Calculated properties

According to DFT (PBEsol), ordered Hf0.5Ti0.5O2 (Pc) has a calculated Eg of 3.12 eV. In the lab, Hf0.5Ti0.5O2 (orthorhombic, Pbcn) shows an optical gap of 3.42 eV (nanostructure, nanocrystalline sputtered film, allowed indirect transition, optical transmission).
At the DFT-LDA level, intermetallic ThIrAl (P-62m) shows a calculated Eg of 0.00 eV.
According to DFT (PBEsol), ordered W0.5Mo0.5PAs (Cm) (+2% equibiaxial strain in (100), other strain components zero) has a calculated Eg of 0.00 eV.
According to DFT (PBE), ordered NaReAs0.5P0.5 (P4mm) ((001) in-plane biaxial strain of +1.5%) has a calculated Eg of 0.00 eV.
According to DFT (PBE), the lanthanum rhenium oxide La3ReO8 (Cmcm) has a calculated Eg of 1.91 eV.
According to PBE+D3(BJ), AlB3N4 (Imm2) (at a pressure of 2 GPa) has a calculated Eg of 2.94 eV.
According to GW (G0W0 from PBE), ordered AlAs0.5Sb0.5 (P-4m2) (+2% strain applied along the [110] axis) has a calculated Eg of 1.13 eV.
At the PBE0 level, 2H-CuAlO2 (P63/mmc) (+1.2% biaxial strain in the (0001) plane) shows a calculated Eg of 4.26 eV.